Calculated properties

Calculations on the Al–Au complex (Al_Si–Au_Si) in Si (charge +1, spin 1/2, about Cs symmetry, nucleus: Si with 3 Si at 2.34 to 2.36 Å and 1 Al at 2.42 Å, 6.13 Å from the atom with the most spin) with PBEsol on HSE06 geometries yield a net spin within the atom's Voronoi cell of 0.037 electrons. Calculations on NCCN_ad → 2 CN_ad on Ir(111) with r2SCAN+rVV10//rev-vdW-DF2 (remark: the same calculation in rev-vdW-DF2 missed its lab check) yield a forward barrier Ea,fwd, referenced to the adsorbed reactant of 0.72 eV. Calculations on a Hf atom (in C4H13HfN2O; bonded to 2 N and O, and to 2 O of the surface) of the adsorbed product of the step O-Hf(C5H5)(NMe2)2* + H2O → O-Hf(NMe2)2(OH)* + CpH (earlier: HfCp(NMe2)3 binds at O-H and loses NMe2 as HNMe2) on (101) surface of α-cristobalite SiO2 with a single-silanol density of 4.9 nm⁻² (coverage 0.61 per nm²) with r2SCAN+rVV10 (remark: the product may have lower forms) yield a min. Hf-N bond distance of 2.01 Å, a max. Hf-N bond distance of 2.10 Å, a r(Hf-O) of 2.05 Å, a distance from Hf to the nearest surface O atom of 1.95 Å, a d_max(Hf–O) to the surface of 2.39 Å and a perpendicular height above the outermost heavy atom of the adsorbate-free substrate of 1.2 Å. With LAK on r2SCAN geometries, we obtain for an O atom (bonded to 2 In, 1 Ga and 1 Zn; 3.24 Å from the defect) at interstitial H (charge +1; as a hydroxyl; nearest metals Zn at 2.6 Å, In at 2.6 Å, In at 2.6 Å, Zn at 3.0 Å and Ga at 3.0 Å) in amorphous In-Ga-Zn-O (In:Ga:Zn = 2:1:1) (remark: such values missed their lab check; a learned potential made the glass) a ¹⁷O C_Q of -3.68 MHz. With DFT (r2SCAN), we obtain for an In atom (with a share of the trapped electrons; neighbours O at 2.18, 2.20, 2.22 and 2.25 Å; nearest metal In at 2.80 Å; 2.76 Å from the defect) at interstitial H (charge -1; as a hydroxyl; nearest metals Ga at 2.4 Å, In at 2.6 Å, In at 2.8 Å, Ga at 2.8 Å and In at 2.8 Å) in low-density amorphous structure of InGaZnO4 at 5.53 grams per cubic centimetre (remark: such values missed their lab check, which had only other elements; a learned potential made the glass; the structure isn't a minimum in HSE06; metals trap two of the electrons, and in HSE06 such forms are almost never as stable as charge +1; includes a lasting rearrangement of the glass) an indium-115 quadrupolar coupling C_Q of -183 MHz and an electric field gradient asymmetry parameter of 0.51. With r2SCAN+rVV10 on rev-vdW-DF2 geometries, we obtain for an ordered monolayer of the thiol C18H38S (R-SH → RS* + ½ H2, R = octadecyl) on bare TiN(100) surface (remark: not checked against measurements; a small difference, which magnifies errors) an incremental reaction energy per added molecule (3.20 → 3.74 nm⁻², negative if exothermic) of -2.3 eV and an incremental reaction energy per added molecule (3.74 → 4.48 nm⁻², negative if exothermic) of -3.4 eV. With r2SCAN+rVV10, we obtain for substitutional defect Cl_S in an unsupported 1T-PtS2 sheet one monolayer thick (remark: a lower bound, as the guest's own compounds aren't counted; not checked against measurements) a formation energy in charge state 0, Pt-rich conditions, with Cl in equilibrium with Cl2 gas of -0.13 eV and a formation energy in charge state 0, S-rich conditions, with Cl in equilibrium with Cl2 gas of 0.42 eV. With PBEsol ΔSCF on r2SCAN geometries, we obtain for the C–vacancy complex (C_O–V_O) in α-Al2O3 (charge 0, atom: O with 4 Al at 1.78 to 2.15 Å, 2.6 Å from the defect) (remark: such values missed their lab check) an O 1s XPS chemical shift relative to the defect-free host of -0.94 eV. With CCSD(T)//ωB97X-D3(BJ), we obtain for cleavage of the Co(CO)–Br bond in gas-phase CoBr(CO) (remark: not checked against measurements) a BDE(0 K) of 4.07 eV. With transition-state theory on r2SCAN+rVV10, we obtain for the reaction N-H* + MoO2Cl2 → N-MoO2Cl* + HCl at a full inhibitor layer of CF3COOH (bound by CF3COOH + NH2* → C2O2F3* + NH3; 3.4 per nm²), less one molecule per cell, on amorphous Si3N4, surface groups: 4.3 NH2/nm² + 4.3 NH/nm² (1.16 nm² cell, gas at 10 Pa) (remark: not checked against measurements; its edge-sharing tetrahedra may be unusually reactive; one patch of a glass that a learned potential made; the slab has a lower form; with estimated vibrations) an Arrhenius activation energy Ea with the adsorbed state as initial state, T = 400 °C of 1.14 eV, a log10 of the prefactor of the reaction from the adsorbed state in s⁻¹ at 400 °C of 13.2, a log10 of the first-order rate constant for reaction of the adsorbed species, in s⁻¹, at 400 °C of 4.7, a log10(k_rev/s⁻¹) at 400 °C of 12.9 and a log10 of the fraction of impinging molecules that react at 400 °C of -5.9. Calculations on GaN (P63mc) with O on 2.78% of the N sites (1.2×10²¹ cm⁻³) (periodic array of neutral dopants, at the undoped r2SCAN lattice, no spin-orbit coupling) with DFT (r2SCAN) (remark: the same calculation in HSE06 missed its lab check) yield a calculated ΔEg (undoped host, same electron density, jellium background) of -0.023 eV, an optical band gap widening (undoped host, same electron concentration, jellium background) of 1.509 eV, an optical effective mass of the undoped host with the same number of electrons added in a jellium background of 0.462 m_0 and a Drude plasma frequency of the pristine host with the same electron concentration and a uniform compensating background of 1.91 eV. With RPBE, we obtain for the Al–vacancy complex (Al_Rh–V_Rh) in Rh (in the lowest form on its migration path) (remark: a rival form or path lies close; the same calculation in PBEsol missed its lab check) an algebraically smallest eigenvalue of Pij, the elastic dipole tensor (positive if the crystal expands) of -7.5 eV, a median of the three elastic dipole tensor eigenvalues (positive when the crystal tends to expand) of -7.1 eV and a largest principal value of the elastic dipole tensor (positive for lattice expansion) of -7.1 eV. Calculations on tricarbonyl(trimethylenemethane)ruthenium adsorbed on a full inhibitor layer of aniline (bound by aniline → C6H6N* + ½ H2; 1.9 per nm²) on clean (0001) surface of ruthenium (1.57 nm² cell, gas at 10 Pa) with transition-state theory on optB88-vdW//r2SCAN+rVV10 (remark: not checked against measurements; with estimated vibrations) yield a log10(θ) at adsorption-desorption equilibrium for the intact molecule, 250 °C, reactions ignored of 0.0. Calculations on H2S/m-HfO2(-111), hydroxylated (terminal OH: 2.3 nm⁻², bridging OH: 2.3 nm⁻², H2O: 2.3 nm⁻²) (coverage 0.76 per nm², intact) with r2SCAN+rVV10 (remark: at best metastable, as a reacted form is lower in r2SCAN+rVV10) yield a deformation energy of the substrate of 0.12 eV, a molecular deformation energy on adsorption of 0.00 eV, an E_int between the deformed adsorbate and surface of -0.81 eV, a nonlocal dispersion component of E_ads of -0.20 eV, a ΔZPE_ads of 0.08 eV and a maximum adsorbate vibrational wavenumber (harmonic approximation) of 2675 1/cm. Calculations on the reaction Ni(Cp)* + H* → Ni* + CpH* on Ni-terminated δ-Ni2Si(100) (axes b < a < c) with harmonic transition-state theory on optB88-vdW//rev-vdW-DF2 (remark: the same calculation in rev-vdW-DF2 missed its lab check on barriers; the saddle is only one stage's, and another may be higher; DFT didn't follow the whole path) yield a lg(kf/s⁻¹) at 200 °C, site-normalised, unit coverages of 5.4, a lg(kf/s⁻¹) at 300 °C, site-normalised, unit coverages of 6.7, a lg(kf/s⁻¹) at 400 °C, site-normalised, unit coverages of 7.5 and a log10 of the site-normalized backward rate constant in s⁻¹ at unit coverages, 300 °C of 7.5. With ωB97M-V//ωB97X-D3(BJ), we obtain for the gas-phase dissociation Ga(NHMe) → Ga + NHMe (remark: not checked against measurements) a BDE(0 K) of 3.31 eV. With harmonic transition-state theory on optB88-vdW//rev-vdW-DF2, we obtain for the reaction Cu(Me-amd)* → Cu* + Me-amd* on Al-terminated θ-CuAl2(001) (Me-amd: N,N'-dimethylacetamidinate) (remark: the same calculation in rev-vdW-DF2 missed its lab check on barriers; the surface itself rearranges; no saddle, as the path falls straight to the products) a log10 of the site-normalized backward rate constant in s⁻¹ at unit coverages, 300 °C of 6.3. Calculations on Pca2_1 Hf0.5Zr0.5O2:(La,Al) with 3.12% La and 3.12% Al on the cation sublattice and 1.56% charge-compensating V_O on the O sublattice (stress-free, one quasi-random Hf15Zr15LaAlO63 cell, uniform polarization reversal through the tetragonal structure) with DFT (LDA) (remark: the same calculation in r2SCAN+rVV10 missed its lab check; the tetragonal structure is distorted; real films switch at far lower fields) yield an intrinsic Ec from the steepest slope of the path (forward) of 20.1 MV/cm and an Ec (intrinsic, max. path slope, backward) of 9.1 MV/cm. Calculations on a P antisite on the In site (P_In) in InP (charge 0, atom: In with 4 P at 2.52 to 2.58 Å, 4.1 Å from the defect) with HSE06 ΔSCF on r2SCAN geometries (remark: such values missed their lab check, which had only other elements; one k-point can split like atoms by about 0.3 eV) yield an In 3d XPS chemical shift relative to the defect-free host of -0.26 eV. Calculations on the reaction MoHF5* + H* → MoF5* + H2* on the Mo(110) surface with harmonic transition-state theory on optB88-vdW//rev-vdW-DF2 (remark: the same calculation in rev-vdW-DF2 missed its lab check on barriers; only an estimate, as no saddle converged) yield a lg(kf/s⁻¹) at 200 °C, site-normalised, unit coverages of 3.7, a lg(kf/s⁻¹) at 300 °C, site-normalised, unit coverages of 5.7, a lg(kf/s⁻¹) at 400 °C, site-normalised, unit coverages of 7.1 and a log10 of the site-normalized backward rate constant in s⁻¹ at unit coverages, 300 °C of 5.8. With rev-vdW-DF2//r2SCAN+rVV10, we obtain for the reaction Co(CO)* → Co(CO)(g) at the added Co atom (originally bonded to 3 Co) on adatom-bearing Co(0001) (1.31 nm² cell) (remark: not checked against measurements; a state may be metastable) an energy cost of releasing the etch product from the surface into the gas phase of 3.34 eV. Calculations on the reaction MoCl5 → MoCl4* + Cl* on clean (110) surface of tantalum (1.23 nm² cell) with rev-vdW-DF2//r2SCAN+rVV10 (remark: not checked against measurements; the path is probably at a poor site) yield a reaction energy to the adsorbed products, relative to the separated reactants of -7.64 eV. With RPBE//rev-vdW-DF2, we obtain for the reaction TiBr4* + SiCl3* → TiBr3* + SiBrCl3* on Si/Ti-terminated C54-TiSi2(131) (axes a < b < c) (remark: this method puts whole depositions too far uphill) a reaction energy E_rxn, non-interacting separate adsorbates of 0.98 eV. Calculations on Zn11Y3 in Immm, no. 71 (r2SCAN structure, axes a < b < c) with PBEsol + Boltzmann transport with a constant mean free path (remark: not checked against measurements) yield a transverse orbital magnetoresistance Δρ/ρ at Bλ = 100 T nm (averaged over three axes) of 3.9 %, a transverse orbital magnetoresistance Δρ/ρ at Bλ = 1000 T nm (averaged over three axes) of 86 %, an orbital contribution to the longitudinal magnetoresistance at Bλ = 100 T nm, averaged over x, y and z of 1.7 % and an orbital contribution to the longitudinal magnetoresistance at Bλ = 1000 T nm, averaged over x, y and z of 29 %. With ωB97M-V//ωB97X-D3(BJ), we obtain for the gas-phase electron-impact dissociative ionization SbH2I + e⁻ → H⁺ + SbHI + 2e⁻ (remark: not checked against measurements) a thermochemical threshold at 0 K of 16.10 eV. Calculations on a surface Si atom (bonded to 3 C, and to O of the adsorbate; level with the adsorbate-free surface's top heavy atom; one of 2 alike) beside reacted O3 (split into OH (with H from the slab, on Si) and HO2 (with H from the slab, on Si)) on fully H-covered 4H-SiC(0001) (one adatom on each surface Si site) (coverage 1.02 per nm²) with r2SCAN ΔSCF on r2SCAN+rVV10 geometries (remark: other products may be lower) yield a Si 2p3/2 core-electron binding energy (CEBE) from the adsorbate-free substrate's vacuum level on a scale anchored to one measured line of 105.92 eV, a Si 2p3/2 relative binding energy (substrate line set to zero) of 0.29 eV, an initial-state component of the Si 2p3/2 binding energy shift with respect to the substrate line of -0.09 eV and a screening component of the substrate-referenced silicon 2p3/2 binding-energy shift of 0.38 eV. Calculations on the aqueous conversion of [Fe(NH3)5(H2O)]³⁺ (octahedral, doublet) to [Fe(NH3)5(H2O)]³⁺ (octahedral, sextet) with ωB97M-V/SMD//B3LYP-D4 with no outer waters (remark: not checked against measurements) yield a Gibbs energy change under standard-state conditions at 25 °C of -6.8 kJ/mol. Calculations on perovskite SrTiO3:Ca (7 Ca_Sr per 8 f.u.) (one quasi-random cell, stress-free, space group Pm, pseudocubic axes a ≤ b ≤ c, single domain at 0 K and fixed strain) with DFT (LDA) (remark: the same calculation in r2SCAN+rVV10 missed its lab check; functionals disagree over twofold along one direction; functionals disagree on how polar it is; the cell is polar, so this may be a frozen ferroelectric's response; omits the quantum motion that keeps real SrTiO3 non-polar) yield a mean static dielectric constant ε0 of 206, a static dielectric constant ε0 in the a direction of 178, a static relative permittivity along the b axis of 257 and a static permittivity parallel to the c axis of 183. With rev-vdW-DF2, we obtain for the band of the S-H stretch of SH2 bonded to Zn (the 5th highest in wavenumber of 6 such; one mode per cell) on sphalerite-type ZnS(110) with a 2:1 mix of molecular and dissociated (SH + H) H2S, totaling one molecule per surface Zn (1.2 nm² cell) an average length of the stretching bonds of 1.390 Å. With hybrid DFT (HSE06), we obtain for a Ti-for-Si substitution (Ti_Si) in sinoite (Si2N2O) (charge -2, spin 1, about C1 symmetry, nucleus: Ti with 1 O at 1.91 Å and 3 N at 2.05 to 2.08 Å, part of the defect and with the most spin) (remark: not checked against measurements; this charge is never the stable one; the ground state is unsure) a ⁴⁷Ti quadrupolar coupling constant of -10.5 MHz and an asymmetry parameter η of 0.72. With hybrid DFT (HSE06), we obtain for Mn on Ti's site in anatase TiO2 in I41/amd (in its lowest form at each charge) (remark: not checked against measurements) an E(-2/-1) - E_VBM of 3.17 eV, a pressure coefficient of the (-1/-2) transition level relative to the valence band maximum of 38 meV/GPa and a pressure dependence of the (-1/-2) level depth below EC, d(EC − ET)/dP of -39 meV/GPa. Calculations on an N vacancy near the interface of SiO2 on the polar faces of Al0.25Ga0.75N (1.3 Å into the Al0.25Ga0.75N from interface 1, the metal face, (0001), of Al0.25Ga0.75N against SiO2, total charge +1, reaction: the N vacancy + H2 → 2 H on its cations) with HSE06 + transition-state theory with a kT/h prefactor (remark: one path at one site in one model; not checked against measurements) yield a log10 of the ZPE-corrected forward rate constant in s⁻¹ at 125 °C of -2.1, a log10 of the ZPE-corrected forward rate constant in s⁻¹ at 400 °C of 4.3, a log10 of the ZPE-corrected reverse rate constant in s⁻¹ at 125 °C of -7.7 and a log10 of the ZPE-corrected reverse rate constant in s⁻¹ at 400 °C of 1.0.